Simulation summary

crystal	system	theory	remark	ω_harm [1/cm]
hydroxylated α-cristobalite SiO2(101) (single silanols, 4.9 OH/nm²)	band of the O-H stretch of hydrogen-bonded OH bonded to Si (the higher in wavenumber of 2 such; one mode per cell) at the reacting site after the step Sn-O-H* + HfCl4 → Sn-O-HfCl3* + HCl (earlier: SnCl4 binds at O-H and loses Cl as HCl, then H2O replaces the grafted group's Cl with OH, releasing HCl (three times)), 1.6 nm² cell	rev-vdW-DF2	such values missed their lab check in r2SCAN+rVV10; the product may have lower forms	3538